MgZn2-type Na2Ba
functional: r²SCAN
calculated density: 2.15 g/cm³
energy relative to competing phases: -4 meV/atom
atomization energy per atom: 1.42 eV per atom
density of states at the Fermi energy: 0.70 per eV per atom

Li4SrAs2 (R-3m)
functional: r²SCAN
calculated density: 3.28 g/cm³
energy relative to competing phases: -12 meV/atom
atomization energy per atom: 2.98 eV per atom

BaCo2Al6Si3 (P6/mmm)
functional: r²SCAN
calculated density: 4.17 g/cm³
atomization energy per atom: 4.24 eV per atom
density of states at the Fermi energy: 0.37 per eV per atom

HfNiBi (F-43m)
functional: r²SCAN
calculated density: 12.35 g/cm³
atomization energy per atom: 4.67 eV per atom
density of states at the Fermi energy: 0.56 per eV per atom

BiMnVO5 (P-1)
functional: r²SCAN+U
calculated density: 5.80 g/cm³
energy relative to competing phases: -39 meV/atom

MnV3(OH)12 (P1)
functional: r²SCAN+U+rVV10
calculated density: 3.26 g/cm³
energy relative to competing phases: 35 meV/atom

Rb2WO4 (Fd-3m)
functional: PBE
calculated density: 4.82 g/cm³
energy relative to competing phases: 60 meV/atom
atomization energy per atom: 5.36 eV per atom

RbClO4 (Pnma)
functional: r²SCAN
calculated density: 3.07 g/cm³
energy relative to competing phases: 18 meV/atom
atomization energy per atom: 2.98 eV per atom
lab value: density 3.01 g/cm³

orthorhombic SrRuO3
functional: r²SCAN
calculated density: 6.48 g/cm³
energy relative to competing phases: -19 meV/atom
atomization energy per atom: 5.37 eV per atom
density of states at the Fermi energy: 0.24 per eV per atom
lab value: density 6518 kg/m³ (orthorhombic perovskite)

MgPdCuAu (P4/nmm)
functional: r²SCAN
calculated density: 10.79 g/cm³
atomization energy per atom: 3.68 eV per atom
density of states at the Fermi energy: 0.265 per eV per atom

BaZnS2 (Pnma)
functional: r²SCAN+rVV10
calculated density: 4.53 g/cm³
atomization energy per atom: 4.22 eV per atom

1T-HfSe2
functional: r²SCAN
calculated density: 7.01 g/cm³
atomization energy per atom: 5.36 eV per atom
lab value: density 7.46 g/cm³

Tm2Lu4S9 (P1)
functional: r²SCAN
calculated density: 6.10 g/cm³
energy relative to competing phases: 30 meV/atom

DyRhTe (F-43m)
functional: PBE
calculated density: 9.40 g/cm³
energy relative to competing phases: -68 meV/atom
density of states at the Fermi energy: 0.00 per eV per atom

KCrVO6 (P-1)
functional: r²SCAN+rVV10
calculated density: 3.15 g/cm³
atomization energy per atom: 5.18 eV per atom

Sr2CoO3Br (P2_1/m)
functional: r²SCAN+U+rVV10
calculated density: 5.19 g/cm³

VMnCo2As2 (I-42d)
functional: r²SCAN
calculated density: 7.40 g/cm³
energy relative to competing phases: 13 meV/atom
atomization energy per atom: 4.23 eV per atom
density of states at the Fermi energy: 0.42 per eV per atom

Cu3Si (Fm-3m)
functional: r²SCAN
calculated density: 7.77 g/cm³
atomization energy per atom: 4.09 eV per atom
density of states at the Fermi energy: 0.214 per eV per atom

SrThZn4Ge4 (P4/mmm)
functional: r²SCAN+rVV10
calculated density: 7.30 g/cm³
energy relative to competing phases: 50 meV/atom
atomization energy per atom: 3.53 eV per atom
density of states at the Fermi energy: 0.23 per eV per atom

Rb2PtP2 (Cmcm)
functional: PBE
calculated density: 4.61 g/cm³
energy relative to competing phases: 223 meV/atom
atomization energy per atom: 3.12 eV per atom
density of states at the Fermi energy: 0.36 per eV per atom

K2NaInBi2 (Pmc2_1)
functional: r²SCAN+rVV10
calculated density: 5.20 g/cm³
energy relative to competing phases: 12 meV/atom
atomization energy per atom: 2.29 eV per atom
density of states at the Fermi energy: 0.02 per eV per atom

Cu3MoO6 (P1)
functional: r²SCAN
calculated density: 5.69 g/cm³
atomization energy per atom: 4.64 eV per atom

CuNCl (C2/m)
functional: r²SCAN+D3
calculated density: 3.41 g/cm³
energy relative to competing phases: -6 meV/atom

PbB2O4 (Pbcn)
functional: r²SCAN
calculated density: 5.55 g/cm³
energy relative to competing phases: 25 meV/atom
atomization energy per atom: 6.04 eV per atom
lab value: PbB2O4 (phase not stated): density 5.598 g/cm³ (293 K, anhydrous)